r2SCAN+rVV10 run on adsorbed TaCl₅ on bare Rh(111), coverage 1.01 per nm², intact finished: net Bader charge on the adsorbate = -0.40 e, work function change on adsorption = 0.33 eV
r2SCAN on r2SCAN+rVV10 geometries run on InGaZnO₄ (amorphous, bare surface), intact adsorbed W(CO)6, coverage 0.86 per nm² (remark: one small patch, and a learned potential made the glass; a bond of the surface opens) finished: shift of the vacuum level by the adsorbate (relative to the adsorbate-free surface) = -0.54 eV
rev-vdW-DF2 run on pristine (001) facet of monoclinic-phase WO₃, ordered monolayer of the thiol C12H23F3S (R-SH → RS* + H*, R = 12,12,12-trifluorododecyl, H* on a surface anion), 3.69 molecules per nm², 2 per cell (remark: not checked against measurements; protons moved, so the layer isn't quite the equation's product) finished: reaction energy per molecule (from the uncoated surface and the gas, negative if favourable) = -1.87 eV, reaction energy per area (from the uncoated surface and the gas, negative if favourable) = -6.9 eV/nm²
B2GP-PLYP-D3(BJ)//ωB97X-D3(BJ) run on the gas-phase dissociative electron attachment e⁻ + OsMe3 → OsMe2⁻ + CH3 (remark: not checked against measurements) finished: thermochemical threshold energy at 0 K = 1.60 eV